We ran r2SCAN+rVV10 with HSE06 band edges on interstitial Si in cubic indium(III) phosphide in #216 (μ_i = μ_i(pure element) for every species) (remark: a lower state may be missing; not checked against measurements) and found that its formation energy with Fermi level in mid gap is 2.88 eV and its most stable charge with Fermi level in mid gap is 2 e.

We ran rev-vdW-DF2 with HSE06 band edges on interstitial Li in c-boron nitride (μ_i = μ_i(pure element) for every species) (remark: a lower state may be missing; not checked against measurements) and found that its formation energy with Fermi level in mid gap is 4.59 eV and its most stable charge with Fermi level in mid gap is 1 e.

When substitutional Ga on the Ba site in rhombohedral barium titanium oxide in #160 (μ_i = μ_i(pure element) for every species) is calculated with HSE (remark: not checked against measurements), the formation energy with Fermi level in mid gap is 4.43 eV, the most stable charge with Fermi level in mid gap is 1 e, the formation energy with Fermi level at valence band top (charge +1) is 2.29 eV and the formation energy with Fermi level at valence band top (charge -1) is 8.39 eV.

We ran rev-vdW-DF2 with HSE06 band edges on interstitial Mo in rutile TiO2 in P42/mnm (with the pure elements as reservoirs) (remark: a lower state may be missing; an unsure finite-size correction; not checked against measurements) and found that its formation energy with Fermi level in mid gap is -3.13 eV and its most stable charge with Fermi level in mid gap is 6 e.

When substitutional P on the N site in silicon carbodiimide nitride in #41 (Wyckoff position 8b, coordinated by 1 C at an average distance of 1.21 Å, chemical potentials referenced to the elemental phases (Δμ_i = 0)) is calculated with r2SCAN with HSE06 band edges (remark: not converged with the cell's size; not checked against measurements), the formation energy with Fermi level in mid gap is 2.63 eV and the most stable charge with Fermi level in mid gap is 0.00 e.

We ran rev-vdW-DF2 with HSE06 band edges on interstitial Fe in InAl7N8 in Cm (an ordered alloy, with the pure elements as reservoirs) (remark: a lower state may be missing; not checked against measurements) and found that its formation energy with Fermi level in mid gap is 4.78 eV and its most stable charge with Fermi level in mid gap is 2 e.

We ran HSE on interstitial Na in beta-moly disilicide (μ_i = μ_i(pure element) for every species) (remark: an unsure finite-size correction; a lower state may be missing; not checked against measurements) and found that its formation energy with Fermi level in mid gap is 8.66 eV, its most stable charge with Fermi level in mid gap is 0.00 e, its formation energy with Fermi level at valence band top (charge +1) is 8.44 eV and its formation energy with Fermi level at valence band top (charge 0) is 8.66 eV.

We ran HSE on Pd on Hf's site in monoclinic HfO2 in P21/c (with the pure elements as reservoirs) (remark: a hybrid suits this metal reservoir poorly; not checked against measurements) and found that its formation energy with Fermi level in mid gap is 10.30 eV, its most stable charge with Fermi level in mid gap is -2 e, its formation energy with Fermi level at valence band top (charge 0) is 11.21 eV, its formation energy with Fermi level at valence band top (charge -1) is 13.53 eV, its formation energy with Fermi level at valence band top (charge -2) is 15.99 eV and its formation energy with Fermi level at valence band top (charge -3) is 20.35 eV.

When interstitial Mg in HfZrO4 in P-1 (an ordered alloy, with the pure elements as reservoirs) is calculated with r2SCAN with HSE06 band edges (remark: a lower state may be missing; not checked against measurements), the formation energy with Fermi level in mid gap is -0.66 eV and the most stable charge with Fermi level in mid gap is 2 e.

When substitutional P on the In site in indium(III) antimonide-I (μ_i = μ_i(pure element) for every species) is calculated with r2SCAN+rVV10 with HSE06 band edges (remark: an unsure finite-size correction; a lower state may be missing; not checked against measurements), the formation energy with Fermi level in mid gap is 1.96 eV and the most stable charge with Fermi level in mid gap is 1 e.

We ran r2SCAN with HSE06 band edges on interstitial Cu in ZrO2 in Pca21 (with the pure elements as reservoirs) (remark: a lower state may be missing; not checked against measurements) and found that its formation energy with Fermi level in mid gap is 3.03 eV and its most stable charge with Fermi level in mid gap is 1 e.

When substitutional Sn on the In site in ordered In0.75Al0.25As in #215 (ordered compound, μ_i set to the pure elements) is calculated with rev-vdW-DF2 with HSE06 band edges (remark: not checked against measurements), the formation energy with Fermi level in mid gap is 0.21 eV and the most stable charge with Fermi level in mid gap is 1 e.

We ran r2SCAN with HSE06 band edges on interstitial Au in B-tantalum(V) oxide in #15 (μ_i = μ_i(pure element) for every species) (remark: a lower state may be missing; not checked against measurements) and found that its formation energy with Fermi level in mid gap is 2.95 eV and its most stable charge with Fermi level in mid gap is 1 e.

We ran HSE on C on O's site in MgO in Fm-3m (with the pure elements as reservoirs) (remark: not checked against measurements) and found that its formation energy with Fermi level in mid gap is 10.01 eV, its most stable charge with Fermi level in mid gap is 0.00 e, its formation energy with Fermi level at valence band top (charge +4) is 2.17 eV, its formation energy with Fermi level at valence band top (charge +1) is 7.56 eV, its formation energy with Fermi level at valence band top (charge 0) is 10.01 eV and its formation energy with Fermi level at valence band top (charge -1) is 13.73 eV.

We ran HSE on substitutional Ga on the C site in 3C-carborundum in #216 (μ_i = μ_i(pure element) for every species) (remark: not checked against measurements) and found that its formation energy with Fermi level in mid gap is 6.59 eV, its most stable charge with Fermi level in mid gap is 1 e, its formation energy with Fermi level at valence band top (charge +3) is 4.71 eV, its formation energy with Fermi level at valence band top (charge +2) is 4.72 eV, its formation energy with Fermi level at valence band top (charge +1) is 5.48 eV and its formation energy with Fermi level at valence band top (charge 0) is 6.66 eV.

When substitutional Ce on the In site in IGZO in #160 (μ_i = μ_i(pure element) for every species) is calculated with r2SCAN with HSE06 band edges (remark: not checked against measurements), the formation energy with Fermi level in mid gap is -5.25 eV and the most stable charge with Fermi level in mid gap is 1 e.